DFT results

Compound  Symmetry  System  Theory  IP [eV]
Ba2CdSb2  Cmc21  (100) surface, 7.3 Å film  HSEsol  3.85